DFT-PBEsol predicts that InAl4N5 in Imm2 has a Hill-averaged shear modulus GH of 102.3 GPa, an E_VRH of 259.3 GPa, a Hill-averaged Poisson ratio of 0.268, a hardness (Vickers, empirical estimate) of 15.44 GPa and a polycrystalline longitudinal sound velocity of 8.669 km s⁻¹.
PBEsol+SOC predicts that SrCu3Zn2 in P6/mmm (on the lattice of SrRh3Zn2) has an electronic density of states near the Fermi level (within about 0.2 eV) of 0.361 states/eV per atom.
BEEF-vdW gives Y2Cu2Sn2Se5S in P1 an atomic volume of 25.0 Å^3/atom.
PET-OMAD-S (machine-learned potential) predicts that Hg4CdS5 in I-4m2 has an atomic volume of 25.2 Å^3/atom.